Relaxed structures from a DFT study of one Cs atom on free-standing monolayer h-BN with a 21.8° tilt boundary of pentagons and heptagons, with N-N bonds

They can include metastable forms and reference structures, such as a clean host or a free molecule. Learned potentials proposed many of the starting structures, and made any amorphous part.

A slab (B48CsN48, net moment 1 μB), relaxed in r2SCAN+rVV10:
97
Lattice="13.253 0 0 0 19.338 0 0 0 14" pbc="T T F"
Cs 2.116 17.668 4.406
N 2.918 0.001 7.467
N 9.545 0.002 7.469
N 11.781 0.716 7.649
B 3.784 1.113 7.591
B 10.408 1.109 7.597
B 3.785 18.237 7.634
B 10.407 18.233 7.602
B 1.523 0.008 7.747
B 8.15 0.002 7.73
N 5.154 0.718 7.651
N 5.154 18.629 7.674
N 11.781 18.626 7.653
N 3.29 2.4 7.817
N 9.917 2.397 7.829
N 9.916 16.945 7.837
N 0.956 1.364 7.891
N 7.582 1.364 7.886
B 6.174 1.688 7.877
B 12.797 1.686 7.879
N 3.289 16.947 7.854
B 6.175 17.657 7.895
B 12.793 17.657 7.886
N 0.956 17.98 7.89
N 7.582 17.979 7.891
B 1.865 2.527 7.974
B 8.491 2.524 7.978
B 1.864 16.819 8.016
B 8.491 16.818 7.986
N 5.678 3.063 8.067
N 12.304 3.06 8.074
B 4.266 3.41 8.097
B 10.891 3.407 8.106
B 4.268 15.935 8.132
B 10.89 15.936 8.119
N 5.678 16.284 8.096
N 12.304 16.283 8.09
N 1.395 3.859 8.259
N 8.022 3.858 8.261
B 6.61 4.136 8.316
B 13.236 4.135 8.319
B 6.611 15.208 8.338
B 13.234 15.21 8.344
N 1.395 15.489 8.297
N 8.021 15.485 8.276
N 3.785 4.723 8.424
N 10.411 4.722 8.431
N 10.411 14.622 8.445
B 2.349 4.926 8.496
B 8.975 4.925 8.501
B 2.349 14.42 8.53
B 8.975 14.418 8.515
N 3.785 14.623 8.458
N 6.141 5.476 8.61
N 12.768 5.475 8.612
N 6.141 13.869 8.631
N 12.767 13.87 8.633
B 4.736 5.787 8.671
B 11.362 5.786 8.675
B 4.737 13.557 8.696
B 11.361 13.558 8.689
N 1.87 6.232 8.852
N 8.496 6.231 8.856
B 0.449 6.529 8.899
B 7.075 6.53 8.901
B 0.448 12.814 8.919
B 7.075 12.813 8.914
N 1.87 13.113 8.878
N 8.496 13.111 8.868
N 4.272 7.123 8.976
N 10.898 7.123 8.978
N 4.272 12.22 8.994
N 10.898 12.22 8.988
B 2.844 7.254 9.141
B 9.471 7.254 9.145
N 6.591 7.88 9.2
N 13.218 7.88 9.198
B 5.182 8.265 9.165
B 11.808 8.265 9.165
B 5.182 11.077 9.174
B 11.808 11.077 9.172
N 6.591 11.462 9.209
N 13.218 11.463 9.21
B 2.844 12.088 9.16
B 9.471 12.088 9.154
N 4.633 9.671 9.304
N 11.259 9.671 9.303
B 0.961 8.841 9.524
B 7.588 8.841 9.526
B 3.192 9.67 9.532
B 9.818 9.67 9.531
B 0.961 10.499 9.53
B 7.588 10.5 9.53
N 2.36 8.494 9.584
N 8.986 8.494 9.586
N 2.36 10.846 9.594
N 8.986 10.846 9.591

A slab (B48CsN48, net moment 1 μB), relaxed in r2SCAN+rVV10:
97
Lattice="13.253 0 0 0 19.338 0 0 0 14" pbc="T T F"
Cs 12.565 0.014 4.43
N 9.561 0.001 7.438
N 2.936 0.001 7.464
N 5.171 0.715 7.634
N 11.8 0.718 7.59
B 3.799 1.108 7.59
B 10.42 1.109 7.57
B 3.799 18.231 7.583
B 10.42 18.23 7.563
N 5.171 18.624 7.63
N 11.8 18.621 7.585
B 1.544 0 7.722
B 8.164 0 7.709
N 3.306 2.396 7.82
N 9.933 2.392 7.826
N 3.306 16.942 7.806
N 9.933 16.946 7.811
N 0.97 1.361 7.871
N 7.598 1.36 7.872
B 6.188 1.683 7.864
B 12.816 1.687 7.868
B 6.188 17.655 7.856
B 12.816 17.651 7.859
N 0.97 17.977 7.864
N 7.598 17.978 7.864
B 1.883 2.525 7.968
B 8.505 2.52 7.973
B 1.883 16.813 7.955
B 8.505 16.817 7.959
N 5.694 3.058 8.065
N 12.321 3.054 8.074
B 4.282 3.406 8.097
B 10.907 3.402 8.107
B 4.282 15.931 8.081
B 10.907 15.935 8.09
N 5.694 16.279 8.05
N 12.321 16.283 8.059
N 1.411 15.482 8.241
N 8.038 15.484 8.243
N 1.411 3.855 8.257
N 8.038 3.853 8.26
B 0 4.132 8.32
B 6.626 4.131 8.315
B 0 15.205 8.303
B 6.626 15.206 8.298
N 3.801 4.719 8.423
N 10.427 4.715 8.433
N 3.801 14.617 8.405
N 10.427 14.621 8.414
B 2.366 4.923 8.495
B 8.991 4.92 8.5
B 2.366 14.414 8.477
B 8.991 14.417 8.482
N 6.158 5.471 8.606
N 12.784 5.47 8.612
B 4.752 13.553 8.65
N 6.158 13.865 8.589
N 12.784 13.867 8.594
B 4.752 5.784 8.666
B 11.379 5.781 8.673
B 11.379 13.556 8.656
N 1.886 6.228 8.849
N 1.886 13.108 8.832
N 8.513 13.11 8.833
N 8.513 6.227 8.85
B 0.465 6.527 8.894
B 7.091 6.527 8.893
B 0.465 12.81 8.879
B 7.091 12.811 8.878
N 4.288 7.121 8.966
N 10.915 7.119 8.969
N 4.288 12.217 8.953
N 10.915 12.218 8.956
B 2.861 7.253 9.133
B 9.487 7.251 9.134
B 5.199 8.263 9.149
B 5.199 11.075 9.142
B 11.825 11.075 9.143
B 2.861 12.085 9.12
B 9.487 12.087 9.121
N 6.608 7.878 9.186
N 13.234 7.878 9.187
B 11.825 8.263 9.151
N 6.608 11.46 9.176
N 13.234 11.461 9.177
N 4.649 9.67 9.28
N 11.276 9.669 9.28
B 0.978 8.841 9.508
B 7.604 8.841 9.506
B 3.209 9.67 9.509
B 9.835 9.67 9.508
B 0.978 10.499 9.503
B 7.604 10.498 9.501
N 2.377 8.494 9.57
N 9.003 8.494 9.568
N 2.377 10.846 9.562
N 9.003 10.846 9.561

A slab (B48CsN48, net moment 1 μB), relaxed in r2SCAN+rVV10:
97
Lattice="13.253 0 0 0 19.338 0 0 0 14" pbc="T T F"
N 2.932 0.005 5.244
N 9.56 0.005 5.264
N 5.168 0.72 5.426
B 3.795 1.113 5.378
B 10.419 1.116 5.379
B 3.795 18.236 5.378
B 10.419 18.234 5.383
N 5.168 18.629 5.426
B 1.539 0.006 5.502
B 8.16 0.006 5.517
N 11.793 0.72 5.458
N 11.793 18.629 5.461
N 3.304 2.402 5.608
N 9.93 2.403 5.609
N 3.304 16.947 5.608
N 9.93 16.947 5.617
N 0.97 1.368 5.66
N 7.595 1.368 5.661
B 6.184 1.69 5.656
B 12.818 1.695 5.664
B 6.184 17.66 5.658
B 12.818 17.655 5.667
N 0.97 17.981 5.66
N 7.595 17.982 5.664
B 1.88 2.53 5.757
B 8.501 2.529 5.759
B 1.881 16.819 5.759
B 8.501 16.821 5.765
N 5.691 3.065 5.855
N 12.318 3.067 5.852
B 4.279 3.411 5.889
B 10.905 3.416 5.883
B 4.279 15.939 5.892
B 10.905 15.935 5.891
N 5.691 16.285 5.858
N 12.318 16.283 5.858
N 1.409 3.862 6.046
N 8.035 3.863 6.041
N 1.409 15.488 6.049
N 8.035 15.488 6.048
B -0.001 4.142 6.103
B 6.622 4.138 6.103
B -0.001 15.208 6.108
B 6.622 15.212 6.108
N 3.798 4.725 6.216
N 10.425 4.728 6.209
N 3.798 14.624 6.22
N 10.425 14.623 6.216
B 2.363 4.928 6.289
B 8.988 4.929 6.283
B 2.363 14.421 6.292
B 8.988 14.421 6.29
N 6.154 5.478 6.397
N 12.782 5.48 6.396
N 6.154 13.872 6.403
N 12.782 13.87 6.401
B 4.749 5.789 6.462
B 11.376 5.791 6.458
B 4.749 13.561 6.466
B 11.376 13.559 6.464
N 1.883 6.235 6.643
N 8.51 6.235 6.639
N 1.883 13.115 6.647
N 8.51 13.115 6.645
B 0.463 6.533 6.688
B 7.088 6.533 6.686
B 0.463 12.816 6.692
B 7.088 12.817 6.691
N 4.285 7.126 6.765
N 10.912 7.127 6.761
N 4.285 12.223 6.768
N 10.912 12.223 6.766
B 2.858 7.257 6.932
B 9.484 7.258 6.928
B 2.858 12.092 6.935
B 9.484 12.092 6.933
N 6.605 7.884 6.984
N 13.231 7.884 6.985
B 5.195 8.269 6.951
B 11.822 8.269 6.95
B 5.195 11.081 6.953
B 11.822 11.08 6.953
N 6.605 11.466 6.987
N 13.232 11.465 6.988
N 4.646 9.675 7.086
N 11.272 9.675 7.085
B 0.975 8.845 7.311
B 7.601 8.845 7.309
B 3.205 9.675 7.316
B 9.831 9.675 7.314
B 0.975 10.504 7.312
B 7.601 10.504 7.311
N 2.373 8.499 7.372
N 9 8.499 7.369
N 2.373 10.85 7.373
N 9 10.851 7.372
Cs 11.256 0.006 8.756

A slab (B48CsN48, net moment 1 μB), relaxed in r2SCAN+rVV10:
97
Lattice="13.253 0 0 0 19.338 0 0 0 14" pbc="T T F"
Cs 13.196 0.03 4.477
N 11.798 1.088 6.737
N 11.797 18.265 6.712
N 9.582 0.005 7.072
B 10.439 1.17 7.119
B 10.438 18.177 7.094
N 2.909 0.003 7.304
B 12.756 17.534 7.422
B 3.779 18.233 7.44
B 1.486 0.002 7.475
B 8.215 0.002 7.514
N 5.154 0.715 7.519
B 3.779 1.108 7.466
B 12.757 1.808 7.458
N 0.922 17.952 7.549
N 5.154 18.625 7.503
N 0.922 1.387 7.577
N 3.286 2.396 7.704
N 9.922 2.375 7.703
N 3.286 16.941 7.654
N 9.921 16.962 7.656
B 6.191 17.672 7.744
N 7.605 17.993 7.732
N 7.606 1.345 7.756
B 6.191 1.665 7.774
B 1.851 2.526 7.815
B 1.85 16.81 7.768
B 8.51 2.498 7.911
N 12.302 16.232 7.936
B 8.509 16.838 7.869
N 5.685 3.039 8.007
N 12.302 3.102 7.991
B 4.269 3.391 8.028
B 10.882 3.392 8.044
B 4.269 15.943 7.973
B 10.882 15.942 7.988
N 5.684 16.296 7.959
N 1.395 15.479 8.112
N 1.395 3.854 8.171
B 6.617 15.229 8.244
B 13.235 15.193 8.229
N 8.028 15.511 8.213
N 8.029 3.822 8.266
B 6.617 4.105 8.297
B 13.236 4.14 8.289
N 3.788 14.628 8.31
N 3.788 4.705 8.371
B 2.351 4.91 8.446
B 2.35 14.423 8.384
N 10.406 14.64 8.392
N 10.406 4.692 8.454
B 8.974 4.893 8.522
N 6.144 13.884 8.534
B 8.973 14.44 8.464
N 6.145 5.45 8.588
N 12.768 5.466 8.633
B 4.74 5.767 8.629
B 4.74 13.567 8.575
B 11.358 13.574 8.642
N 12.768 13.867 8.572
B 11.358 5.76 8.698
N 1.873 6.216 8.824
B 0.451 12.815 8.84
B 7.075 12.827 8.832
N 1.873 13.118 8.766
N 8.494 13.127 8.81
N 8.495 6.207 8.865
B 0.451 6.52 8.893
B 7.075 6.508 8.88
N 4.275 7.11 8.917
N 4.275 12.226 8.874
N 10.897 12.23 8.94
N 10.897 7.106 8.984
B 2.848 12.094 9.045
B 2.848 7.244 9.09
B 9.467 7.239 9.132
N 6.591 7.869 9.14
B 5.184 8.257 9.092
B 11.806 8.256 9.144
B 5.183 11.081 9.068
B 11.806 11.082 9.118
N 6.59 11.469 9.108
N 13.219 11.463 9.139
B 9.467 12.099 9.089
N 13.219 7.875 9.174
N 4.637 9.67 9.205
N 11.258 9.67 9.253
B 7.583 8.841 9.446
B 3.197 9.672 9.434
B 0.967 10.501 9.446
B 7.583 10.502 9.429
N 2.366 8.495 9.51
N 8.98 8.496 9.523
B 0.967 8.842 9.465
B 9.814 9.671 9.461
N 2.366 10.849 9.482
N 8.98 10.847 9.497

A slab (B48CsN48, net moment 1 μB), relaxed in r2SCAN+rVV10:
97
Lattice="13.253 0 0 0 19.338 0 0 0 14" pbc="T T F"
Cs 13.189 19.309 4.477
N 11.796 1.074 6.716
N 11.797 18.252 6.739
B 10.438 1.162 7.098
B 10.438 18.169 7.121
N 9.581 19.334 7.074
N 2.909 19.335 7.311
B 3.779 1.105 7.449
B 12.756 1.805 7.425
B 1.485 -0.002 7.477
B 8.215 -0.002 7.518
N 5.155 0.713 7.512
B 12.757 17.53 7.457
B 3.779 18.23 7.47
N 5.155 18.622 7.524
N 0.922 1.386 7.552
N 0.922 17.95 7.576
N 7.606 1.345 7.739
N 3.286 2.397 7.663
N 9.921 2.377 7.661
N 3.286 16.942 7.704
N 9.922 16.963 7.703
B 6.191 1.666 7.752
B 1.85 2.528 7.774
B 1.851 16.811 7.814
B 6.191 17.673 7.777
N 7.606 17.993 7.759
B 8.51 2.5 7.875
N 12.302 3.107 7.939
B 8.51 16.84 7.912
N 5.685 3.042 7.967
B 4.269 3.395 7.982
B 10.882 3.397 7.992
B 4.269 15.947 8.029
B 10.882 15.945 8.043
N 12.302 16.235 7.989
N 5.685 16.299 8.009
N 1.395 3.859 8.117
N 8.029 3.827 8.22
B 13.235 4.146 8.232
N 1.395 15.483 8.169
B 6.617 4.109 8.251
N 3.788 4.71 8.318
B 6.617 15.233 8.298
B 13.236 15.197 8.286
N 8.029 15.515 8.267
N 10.406 4.698 8.397
B 2.35 4.915 8.39
B 2.351 14.428 8.445
N 3.788 14.633 8.371
B 8.974 4.898 8.47
N 6.145 5.454 8.541
B 8.974 14.445 8.522
N 10.406 14.645 8.452
N 12.768 5.472 8.576
B 4.74 5.771 8.582
B 11.358 5.765 8.645
B 4.74 13.571 8.63
N 6.145 13.888 8.589
N 12.769 13.871 8.63
B 11.359 13.578 8.696
N 1.873 6.221 8.771
N 8.495 6.211 8.816
B 0.451 6.524 8.844
B 7.075 6.511 8.838
N 1.873 13.122 8.823
N 4.275 7.113 8.88
N 10.897 7.108 8.943
N 4.275 12.228 8.918
B 0.451 12.817 8.891
B 7.075 12.83 8.881
N 8.495 13.131 8.864
N 10.897 12.232 8.982
B 2.848 7.245 9.05
B 9.467 7.239 9.093
N 6.591 7.869 9.114
N 13.219 7.876 9.142
B 5.183 8.257 9.073
B 11.806 8.256 9.12
B 5.184 11.081 9.094
B 11.807 11.082 9.143
N 6.591 11.469 9.142
B 2.848 12.094 9.09
B 9.467 12.099 9.131
N 4.637 9.668 9.208
N 13.22 11.463 9.174
N 11.258 9.668 9.253
B 0.967 8.837 9.45
B 7.583 8.836 9.433
B 3.197 9.667 9.438
B 7.584 10.498 9.447
N 2.366 8.489 9.488
N 8.981 8.491 9.502
B 9.814 9.667 9.463
B 0.967 10.496 9.466
N 2.366 10.843 9.511
N 8.981 10.842 9.523
